Si(001)-(2×1) with SB steps having rebonded edges and H passivation away from the reaction site, reaction Br* + H* → HBr(g) (recombinative desorption) at the two atoms of the upper terrace's last dimer (Si-Br and Ge-H), A = 4.73 nm² per surface cell / HSE06-D3(BJ)//r2SCAN+rVV10 with a ωB97M-V cluster correction (remark: not checked against measurements) / reaction energy with products at infinite separation 2.82 eV
uncoated beta-Mo2N(001), ordered monolayer of the amine C4H11N (R-NH2 → RNH2*, R = butyl), 5.54 molecules per square nanometre, with 1 in the computational cell / optB88-vdW on rev-vdW-DF2 geometries (remark: not checked against measurements; r2SCAN+rVV10's magnetism here may be an artefact; the uncoated surface has a lower, rebuilt form) / average reaction energy per adsorbate (uncoated surface and gas as reference, negative = favourable) -1.47 eV
Hf/C co-doped AlN (2.08% Hf on metal sites, 2.08% C on anion sites) constrained to the flat-layered hexagonal geometry, cell and ions relaxed to zero stress, single Al47HfCN47 SQS cell / HSE06 on r2SCAN+rVV10 geometries (remark: not checked against measurements) / valence-band maximum relative to that of the wurtzite phase, aligned at the anions 0.84 eV / LUMO level relative to the wurtzite phase's LUMO, aligned at the anions 0.31 eV
amorphous InGaZnO4 of low density (5.24 g/cm³), In atom (neighbours O at 2.07, 2.08, 2.14, 2.15 and 2.22 Å; nearest metal Zn at 2.98 Å; 6.47 Å from the defect) at an O vacancy holding one H (charge 0; as H on metal; the missing O was bonded to 2 Ga and 1 Zn; nearest metals Ga at 1.7 Å, Zn at 2.0 Å, Ga at 2.3 Å, Zn at 3.0 Å and Zn at 3.4 Å) / LAK on r2SCAN geometries (remark: a learned potential made the glass; it may ionize in a larger cell; this form is never the stable one in HSE06) / site-projected s spin magnetisation (PAW sphere) 0.002 electrons / p spin population ρ_p inside the atom's PAW sphere 0.001 electrons / l = 2 spin population in the atom's PAW augmentation sphere 0.001 electrons